| crystal | system | method | mean Cu-H bond length between added atoms and the substrate [Å] |
|---|---|---|---|
| Pmmn Cu3Al(100) with one adsorbed H atom per cell | 92 Å² surface cell, with the a axis shorter than b | r2SCAN | 1.73 |
| fcc Cu(111) slab with one H adsorbate atom per surface supercell | cell cross-section parallel to the surface: 89 Å² | r2SCAN | 1.73 |